Compound; System; Functional; Remark; Nuclear quadrupole coupling constant C_Q of ¹⁷O [MHz]
amorphous InGaZnO4; "O atom (bonded to 2 In and 1 Ga; to 2 In, 1 Ga and 1 Zn without the defect; 3.32 Å from the defect) at interstitial H (charge -1; as a hydroxyl; nearest metals Ga at 2.3 Å, In at 2.4 Å, Ga at 2.4 Å, Ga at 2.6 Å and In at 3.0 Å)"; LAK on r²SCAN geometries; "such values missed their lab check; a learned potential made the glass; metals trap two of the electrons, and in HSE06 such forms are almost never as stable as charge +1; includes a lasting rearrangement of the glass"; 4.47